Computed values

We ran DFT (r2SCAN) on Cu3PuSe3 (space group R-3) and found that its electron mass (in the ab plane) is 18 m_e and its electron mass (along c) is 14 m_e.
When Tl3TbBi2Te6 (space group C2/m) is calculated with r²SCAN+rVV10, the electron mass (at 12° from [10−1]) is 0.11 m_e, the electron mass (along b) is 0.48 m_e and the electron mass (at 16° from [101]) is 0.67 m_e.
We ran r²SCAN+U+rVV10 on Cs2AgCrCl6 (space group P-3m1) and found that its electron mass (in the ab plane) is 3.0 m_e.
We ran r²SCAN+rVV10 on KCuSbCl6 (space group P1) and found that its electron mass (at 7° from [111]) is 28 m_e.